Calculated properties

Crystal & Symmetry & Functional & Remark & Bulk modulus K [GPa] & experimental value \\
\hline
Co5Pd3 & Amm2, #38 & SevenNet-0 (machine-learned potential) & - & 162 & - \\
NbW3Mo & Fmm2, #42 & MACE-MPA-0 (machine-learned potential) & - & 321 & - \\
MgPb4S4Se & C2/m, #12 & MACE-MPA-0 (machine-learned potential) & - & 38 & - \\
CsRbO & R3m, #160 & LDA & doubtful: it relaxed to a cell whose proportions differ from the given one's by over 8% & 16 & - \\
ZnAl2SeTe3 & P1 & PBEsol & - & 35 & - \\
Mg4TiPt5 & P4/mmm & PBEsol & - & 141 & - \\
Fe3CuSb4Te4 & Pm, #6 & PET-OMat-S (machine-learned potential) & not the ground state & 37 & - \\
ZrSi2 & P21/m & r²SCAN & - & 129 & - \\
Pd8InSn2 & Immm, #71 & PET-OMat-S (machine-learned potential) & - & 131 & - \\
LaScZnIn & P42/mmc, #131 & HISS & - & 59 & - \\
NaLiCuAs & Ama2 & PBEsol & - & 38 & - \\
Ga4Al2As3P3 & C2, #5 & PET-OMAD-S (machine-learned potential) & - & 73 & - \\
HgS & C2, #5 & rVV10 & - & 25 & HgS (phase not stated): bulk modulus = 68.6 GPa \\
Y3PtIn3Sn2 & P-62m, #189 & PBEsol & - & 74 & - \\
VReCoPt & P2/m, #10 & MACE-MPA-0 (machine-learned potential) & - & 271 & - \\
Cs3KAg2As2 & Pm, #6 & PBEsol & - & 19 & - \\